Simulation summary

formula  space group  system  functional  remark  hole eff. mass (directional harmonic avg.) [m0]
PbHgSe2  -  2D form  LDA  -  0.090
HfGe2SiO8  C2, monoclinic  -  PBEsol  doubtful  4.149